DFT results

crystal & case & method & remark & iridium 4f7/2 electron binding energy below the Fermi level after calibration against a single experimental peak [eV] & Ir 4f7/2 BE shift from the substrate signal [eV] \\
\hline
clean Ir(111) & surface Ir atom (bonded to 9 Ir, and to Si of the adsorbate; 0.1 Å above the adsorbate-free surface's top heavy atom) beside reacted SiMe2Cl2 (split into C2H6ClSi (on Ir) and Cl (on Ir)), 0.98 nm⁻² coverage & PBEsol ΔSCF on r²SCAN+rVV10 geometries & its lab check passed, but had no case like this; other products may be lower & 60.47 & -0.34 \\